Computed values

[r²SCAN] Ti2FeCo (#123): field gradient Vzz (Co) = 1.13 ×10²¹ V/m², field gradient's asymmetry (Co) = 0.00, quadrupole coupling size (Co) = 11.4 MHz, highest NQR line (Co) = 2.45 MHz
[r²SCAN] ZrTi5Ir6 (#71): field gradient Vzz (Zr) = -5.53 ×10²¹ V/m², field gradient's asymmetry (Zr) = 0.61, quadrupole coupling size (Zr) = 23.5 MHz, highest NQR line (Zr) = 6.64 MHz